MS2 predicts that Ti4AuZnC2 [P-6m2] has a calculated band gap E_g of 0.00 eV.
PET-OMat-S (machine-learned potential) predicts that the Ru-Ni-Cu compound RuNi2Cu [P-6m2] (remark: without LO-TO splitting) has an ω_max(Γ) of 277 cm⁻¹.